Calculated properties

- trigonal Cd3S2Se (P3m1): PBE+D3(BJ) enthalpy of formation -0.64 eV per atom
- monoclinic AlBrCuI3 (Cm), pressure: 1.5 GPa: LDA mean atomic volume 26.8 Å^3/atom
- monoclinic ordered BiScSe1.5Te1.5 (Cm), pressure: 1.5 GPa: PBE+D3(BJ) a-axis length 14.19 angstrom, unit cell dimension b 3.848 angstrom, unit-cell parameter c 9.812 angstrom, density 6.994 g/cm3, mean nearest-neighbor separation 2.795 angstrom, shortest bond length from Se to its first coordination sphere 2.694 angstrom
- rhombohedral SrGeO3 (strontium germanate) (R32), pressure: 20 GPa: PBE ΔV/V0 -11.85 %